When SrHf₄S₈ (C2/m, #12) is calculated with r²SCAN+rVV10, the first-neighbor distance r(Hf–S) is 2.52 Å and the first-neighbor distance r(Sr–S) is 2.96 Å.

When CuSbF₅ (C2/c, #15) is calculated with r²SCAN+U+rVV10, the first-neighbor distance r(Cu–F) is 1.90 Å and the first-neighbor distance r(Sb–F) is 1.96 Å.

We ran r²SCAN on Ti₃Pd₄Sn₂ (P-3m1, #164) and found that its first-neighbor distance r(Pd–Sn) is 2.71 Å and its first-neighbor distance r(Ti–Pd) is 2.72 Å.

We ran r²SCAN on La₂Rh₂Al (Immm, #71) and found that its first-neighbor distance r(Rh–Al) is 2.58 Å and its first-neighbor distance r(La–Rh) is 3.04 Å.

When C₁₂H₁₅NO₄S (P-1, #2) is calculated with r²SCAN+rVV10, the first-neighbor distance r(H–N) is 1.02 Å, the first-neighbor distance r(C–H) is 1.08 Å, the first-neighbor distance r(C–O) is 1.21 Å, the shortest C–C distance is 1.34 Å and the first-neighbor distance r(O–S) is 1.44 Å.

We ran r²SCAN on Ti₂V₂Rh (I4/mmm, #139) and found that its shortest V–V distance is 2.56 Å and its first-neighbor distance r(Ti–Rh) is 2.68 Å.

When SrPdPt₂Ga₂ (P-3m1, #164) is calculated with r²SCAN, the first-neighbor distance r(Pt–Ga) is 2.50 Å, the first-neighbor distance r(Pd–Ga) is 2.78 Å and the first-neighbor distance r(Sr–Pt) is 3.31 Å.

When RaMnSbF (P4/nmm) is calculated with r²SCAN+rVV10, the first-neighbor distance r(Ra–F) is 2.72 Å and the first-neighbor distance r(Mn–Sb) is 2.77 Å.

When Cu₃CrO₆ (R-3, #148) is calculated with r²SCAN, the first-neighbor distance r(Cr–O) is 1.88 Å and the first-neighbor distance r(Cu–O) is 1.88 Å.

We ran r²SCAN on RuRh4Ga5 (P4/mmm) and found that its first-neighbor distance r(Rh–Ga) is 2.57 Å and its first-neighbor distance r(Ru–Ga) is 2.57 Å.

When CsZnRuF₆ (Imma, #74) is calculated with r²SCAN, the first-neighbor distance r(Zn–F) is 1.96 Å, the first-neighbor distance r(Ru–F) is 1.98 Å and the first-neighbor distance r(Cs–F) is 3.16 Å.

We ran r²SCAN+rVV10 on YbSe₄Br₆ (P-1, #2) and found that its shortest Se–Se distance is 2.34 Å and its first-neighbor distance r(Yb–Br) is 2.75 Å.